Calculated properties

DFT (r2SCAN) gives hexagonal Y₅AgSn₃ (P6₃/mcm) a ρλ along the worst axis of 50.8 ×10⁻¹⁶ Ω m² and a current spin polarisation P of 34 %.
r2SCAN+U+rVV10 predicts that niahite (NH₄MnPO₄·H₂O) has an average QTAIM charge of N of -1.21 e, an average QTAIM charge of H of 0.55 e, an average QTAIM charge of Mn of 1.59 e, an average QTAIM charge of P of 3.86 e and an average QTAIM charge of O of -1.50 e.
DFT (r2SCAN) gives tetragonal Pt₄B (I4₁/amd) a color coordinate L* of 79, a CIELAB a* of 3, a yellowness (b*) of 6 and a chroma C* of 7.
hybrid DFT (HSE06) predicts that monoclinic Na₃Sc₃MoO₈ (C2/m) has a calculated direct gap E_g^dir of 1.77 eV.
DFT (r2SCAN) gives Ni7Pd (P-6m2) an orbital-resolved DOS at E_F for Ni 3d (eV⁻¹ per Ni atom) of 1.36 and an orbital-resolved DOS at E_F for Pd 4d (eV⁻¹ per Pd atom) of 0.69.
r2SCAN+rVV10 gives La3NTe3 (C2/m) a valence-band separation E_v1 − E_v2 of 0.46 eV.
r2SCAN shifted to the HSE06 gap gives Cs4BaP6O18 (P31c) a long-wavelength limit of the optical refractive index n_∞ of 1.56, a clamped-ion dielectric permittivity ε(∞) of 2.43, a refractive index at 589 nm of 1.57, a long-wavelength Δn of 0.020, a birefringence (λ = 589 nm) of 0.021 and an Abbe's number of 76.
r2SCAN+rVV10 shifted to the HSE06 gap gives orthorhombic InCl₂F (Immm) a refractive index n_a at 589 nm of 1.85, a refractive index along the b axis at 589 nm of 1.66 and a refractive index n_c at 589 nm of 1.81.
DFT (r2SCAN) predicts that trigonal Na₂BaPtH₈ (P3̄m1) has a barium 5p occupation number per atom of 6.0, a centre of gravity of the occupied Ba 5p states with respect to the top of the valence band of -12.71 eV, a platinum 5d occupation number per atom of 8.8, a centre of gravity of the occupied Pt 5d states with respect to the top of the valence band of -4.81 eV, a hydrogen 1s occupation number per atom of 1.4 and a centre of gravity of the occupied H 1s states with respect to the top of the valence band of -3.38 eV.
DFT (r2SCAN) gives tetragonal Pd₆SnTeS (I4mm) a ΔH_f of -0.4 eV per atom.
r2SCAN+rVV10 gives U2O2IBr (P4mm) a V_zz(O) of -0.88 ×10²¹ V/m², an electric field gradient asymmetry η at the oxygen nucleus of 0.28, an unsigned quadrupole coupling constant (QCC) of O of 0.544 MHz, a highest ν_NQR(O) of 0.161 MHz, a V_zz(I) of -1.73 ×10²¹ V/m² and an electric field gradient asymmetry η at the iodine nucleus of 0.84.
r2SCAN+rVV10 predicts that Ca3Ce2UAs6 (C2/m) has an arsenic 4s occupation number per atom of 1.6, an occupied As 4s band center relative to the Fermi level of -9.82 eV, an arsenic 4p occupation number per atom of 4.1 and an occupied As 4p band center relative to the Fermi level of -1.78 eV.
r2SCAN+rVV10 predicts that orthorhombic BaHoAgSe₂S (Cmcm) (remark: 4f levels left out) has a hull distance of 0.0 meV/atom and a calculated density of 6.56 g/cm3.
DFT (r2SCAN) predicts that tetragonal SrSiN₂ (I4̄2d) has a hull distance of 58 meV/atom, a cohesive energy per atom of 5.34 eV per atom and a calculated density of 4.54 g/cm3.
r2SCAN shifted to the HSE06 gap gives orthorhombic Gd₃ScO₆ (Cmc2₁) a threshold energy for direct absorption of 1 per micrometer of 5.50 eV, a calculated E_onset − E_g of 0.27 eV, a threshold energy for direct absorption of 10 per micrometer of 6.08 eV, a direct-transition absorption coefficient α(589 nm) of 0.00 per μm and a photovoltaic efficiency limit of a 0.5 μm film from direct optical transitions of 0.0 %.
r2SCAN shifted to the HSE06 gap predicts that orthorhombic HfTaN₃ (Pnma) has a calculated E_onset − E_g of 0.33 eV, a threshold energy for direct absorption of 10 per micrometer of 1.67 eV, a direct-transition absorption coefficient α(589 nm) of 19 per μm and a photovoltaic efficiency limit of a 0.5 μm film from direct optical transitions of 13.7 %.
r2SCAN shifted to the HSE06 gap gives orthorhombic Zr₃O₃N₂ (Cmc2₁) a long-wavelength limit of the optical refractive index n_∞ of 2.26, a clamped-ion dielectric permittivity ε(∞) of 5.10, a refractive index at 589 nm of 2.34, a long-wavelength Δn of 0.136, a birefringence (λ = 589 nm) of 0.151 and an Abbe's number of 22.
DFT (r2SCAN) gives K2UTeO7 (P21/c) an elastic constant C44 of 37.4 GPa, an elastic constant C55 of 13.6 GPa, an elastic constant C66 of 45.4 GPa, an elastic constant C15 of 4.0 GPa, an elastic constant C25 of 22.3 GPa and an elastic constant C35 of 25.0 GPa.
r2SCAN+rVV10 shifted to the HSE06 gap predicts that Rb2AmBr6 (C2/m) has a calculated E_onset − E_g of 0.11 eV, a threshold energy for direct absorption of 10 per micrometer of 1.26 eV, a direct-transition absorption coefficient α(589 nm) of 9.5 per μm and a photovoltaic efficiency limit of a 0.5 μm film from direct optical transitions of 29.1 %.
DFT (r2SCAN) gives Y3ScS6 (R-3) a cell volume per atom of 25 Å³/atom.
DFT (r2SCAN) predicts that cubic Fe₃Rh (Fm3̄m) has an ε_2^inter(3 eV) of 16 and an ε_2^inter(5 eV) of 7.0.
DFT (r2SCAN) gives Fe2TaGa (Fm-3m) a Fe-site μ_spin magnitude (incl. SOC) of 1.98 μ_B.
r2SCAN+rVV10 shifted to the HSE06 gap predicts that monoclinic TiTeSe₄ (C2/m) has a long-wavelength limit of the optical refractive index n_∞ of 4.53, a clamped-ion dielectric permittivity ε(∞) of 20.5, a refractive index at 589 nm of 2.56, a long-wavelength Δn of 2.222, a birefringence (λ = 589 nm) of 1.685 and a threshold energy for direct absorption of 1 per micrometer of 0.85 eV.
DFT (r2SCAN) gives monoclinic Sc₃NiGe₃ (C2/m) an elastic constant C44 of 74.6 GPa, an elastic constant C55 of 60.5 GPa, an elastic constant C66 of 67.8 GPa, an elastic constant C15 of 0.7 GPa, an elastic constant C25 of 3.4 GPa and an elastic constant C35 of 2.1 GPa.